With HSE06 ΔSCF on r²SCAN+rVV10 geometries, we obtain for a surface O atom (bonded to 5 Al; 2.2 Å below the adsorbate-free surface's top heavy atom) beside reacted ZnMe2 (split into CH3Zn (on O) and CH3 (on Al)) on bare α-Al2O3(0001) (coverage 0.73 per nm²) (remark: its lab check passed, but had no case like this; other products may be lower) an O 1s core-level binding energy (CLBE, from the surface's pre-adsorption vacuum level, aligned to one measured peak) of 535.56 eV and an O 1s binding energy shift relative to the substrate peak of 0.33 eV.
With harmonic transition-state theory on rev-vdW-DF2, we obtain for the decomposition of surface-bound CH2NCH to surface-bound CH2N and CH on silicon-terminated tetragonal MoSi2(112) (remark: this method missed its lab check on barriers; the surface itself rearranges) a log₁₀ of the forward rate constant k_f (s⁻¹) at 200 °C of -1.7, a log₁₀ of the forward rate constant k_f (s⁻¹) at 300 °C of 0.9, a log₁₀ of the forward rate constant k_f (s⁻¹) at 400 °C of 2.8 and a log10 of the reverse rate constant in s⁻¹ at 300 °C, per site at unit coverages of -4.5.
Calculations on the oxygen vacancy complexed with the hydrogen interstitial in bixbyite indium oxide in Ia-3 (charge +1, C1 symmetry, local vibrational mode: the 2nd highest of 3) with DFT (r2SCAN) (remark: the H fills the vacancy) yield a fraction of the mode's kinetic energy localized on the defect's H atom of 0.92 and an angle of the mode eigenvector to a ⟨111⟩ axis at the defect's hydrogen atom of 7 degrees.
With ωB97M(2)//PBE0-D3(BJ), we obtain for the gas-phase reaction Si3H8 → SiH3SiH + SiH4 a reaction enthalpy at 298 K of 223.4 kJ/mol.
With optB88-vdW//rev-vdW-DF2, we obtain for the reaction MoH(Cp)* → Mo(Cp)* + H* on Mo(111) (remark: this method puts whole depositions too far uphill) a reaction energy with each species adsorbed separately of -0.16 eV.
With hybrid DFT (HSE06), we obtain for a vacancy of Ti in rutile TiO2 in P42/mnm (charge 0, spin 1, about C1 symmetry, nucleus: O with 3 Ti at 1.93 to 2.05 Å, 2.65 Å from the atom with the most spin) (remark: the state is in doubt) a spin-up minus spin-down p occupation in the atom's PAW sphere of 0.016 electrons.
With RPBE on r²SCAN+rVV10 geometries, we obtain for single Re atom on freestanding 1T-SnS2 monolayer with two S vacancies at nearest sites on opposite faces (remark: the same calculation in r2SCAN+rVV10 missed its lab check) an energy at the most stable site relative to an adatom on the pristine sheet of -0.96 eV.
Calculations on the gas-phase dissociative ionization e⁻ + InHMeCl → InMeCl + H⁺ + 2 e⁻ with CCSD(T)//ωB97X-D3(BJ) (remark: not checked against measurements) yield a 0 K thermochemical threshold energy of 16.51 eV.